Simulation summary

Q: What does r2SCAN give for Ti₃AlC [Pm3̄m, #221]?
A: The DOS near E_F (about ±0.4 eV) is 0.650 states/eV per atom.

Q: What does LDA give for D022 Pd₃In?
A: The DOS near E_F (about ±0.4 eV) is 0.563 states/eV per atom.

Task: estimate the PBEsol result for Mn₂In₃ [P4/m, #83] (remark: not the ground state).
Answer: DOS near E_F (about ±0.4 eV) 0.618 states/eV per atom, spin polarization ratio near the Fermi energy -28.95 % and highest spin moment of any atom 3.223 μB

Q: What does rMS-RPBEl give for Pb substituting for Ti (next to 3 C) in Ti4Ga2CN [P-3m1] (1 in 16)?
A: The DOS near E_F (about ±0.4 eV) is 0.407 states/eV per atom.

Task: estimate the r²SCAN-L result for a neutral V_La center in LaAu₂Zn₂ [I4/mmm, #139] (calculated in a cell of 25 atoms).
Answer: DOS near E_F (about ±0.4 eV) 0.547 states/eV per atom

Q: What does WC give for Co substituting for Cu in ZrCuSiP [P4/nmm] (1 in 8) (remark: doubtful)?
A: The DOS near E_F (about ±0.4 eV) is 0.285 states/eV per atom.

Task: estimate the HSE06 result for MoZn₃ [Pm3̄m, #221].
Answer: DOS near E_F (about ±0.4 eV) 0.173 states/eV per atom

Task: estimate the PBEsol result for a Pb_Ga center (site 2 of 3) in La₂IrPt₃Ga₄ [C222, #21] (1/12 substitution).
Answer: DOS near E_F (about ±0.4 eV) 0.539 states/eV per atom

Q: What does vdW-DF2 give for a neutral In interstitial in In2Ga2PSb3 [R-3m] (32-atom cell)?
A: The DOS near E_F (about ±0.4 eV) is 0.438 states/eV per atom.

Q: What does AM05 give for Mg₅Zr₄ [I4/mmm, #139]?
A: The DOS near E_F (about ±0.4 eV) is 0.838 states/eV per atom.

Task: estimate the PBEsol result for A15 Ta3Au [Pm-3n].
Answer: DOS near E_F (about ±0.4 eV) 1.117 states/eV per atom

Task: estimate the r²SCAN+rVV10 result for a neutral Cu vacancy in CoNiCuAl2 [P3m1] (30-atom cell).
Answer: DOS near E_F (about ±0.4 eV) 0.591 states/eV per atom

Q: What does r²SCAN+SOC give for ordered Ta₀.₃₇₅Nb₀.₆₂₅As₀.₃₇₅P₀.₆₂₅ [Cm, #8]?
A: The DOS near E_F (about ±0.4 eV) is 0.201 states/eV per atom.

Q: What does HSE06 give for Cu₇Zn [Fm3̄m, #225]?
A: The DOS near E_F (about ±0.4 eV) is 0.219 states/eV per atom.

Task: estimate the HSE06 result for a Pd_In center in rock-salt indium arsenide (1/16 substitution).
Answer: DOS near E_F (about ±0.4 eV) 0.427 states/eV per atom

Q: What does AM05 give for Cd substituting for Mg in Mg2Sc2Ag3Zn [P-4m2] (25% Cd)?
A: The DOS near E_F (about ±0.4 eV) is 0.578 states/eV per atom.

Q: What does HSE03 give for a neutral C interstitial in Zr2Ta2MoC5 [C2/m] (30-atom cell)?
A: The DOS near E_F (about ±0.4 eV) is 0.275 states/eV per atom.

Q: What does SOGGA give for a neutral V_Co center in Hf₃Co [Cmcm, #63] (calculated in a cell of 24 atoms)?
A: The DOS near E_F (about ±0.4 eV) is 1.227 states/eV per atom.

Q: What does r2SCAN give for a neutral Te-on-Sb antisite (site 1 of 2) in Ba8Sb5Te [I-4] (28-atom cell) (remark: doubtful: the average over energy may be far from the value at the Fermi level itself, and can even change the other way)?
A: The DOS near E_F (about ±0.4 eV) is 0.608 states/eV per atom.

Q: What does AM05 give for Pb substituting for Ga in LaGa3 [P63/mmc] (1 in 18)?
A: The DOS near E_F (about ±0.4 eV) is 0.310 states/eV per atom.

Task: estimate the r2SCAN result for a neutral V_Ge center (next to 5 Ge and 5 Mo) in TaMo₃Ge₇Si [Pm, #6] (calculated in a cell of 24 atoms).
Answer: DOS near E_F (about ±0.4 eV) 0.442 states/eV per atom

Task: estimate the HSE06 result for Ag6Ni2RhAu3 [Cmmm].
Answer: DOS near E_F (about ±0.4 eV) 0.400 states/eV per atom and mixing energy relative to Ag₂NiAu and Ag₂RhAu in the P4/mmm structure 16.37 meV atom⁻¹

Task: estimate the LDA result for Ca₅Au₄In [P4/mmm, #123].
Answer: DOS near E_F (about ±0.4 eV) 0.569 states/eV per atom

Task: estimate the r2SCAN result for a Ga_Ge center in LaAg₂SnGe [I4mm, #107] (1/5 substitution).
Answer: DOS near E_F (about ±0.4 eV) 0.283 states/eV per atom